Computed values

At the PBEsol level, a (11-20)-oriented surface of Pb4SnSeTe4 in R-3m (slab thickness = 9.0 Å) shows an ionization potential of 4.6 eV. At the LDA level, a (010)-oriented surface of InSb3Se6 in P21/m (slab thickness = 4.1 Å) shows an ionization potential of 5.2 eV.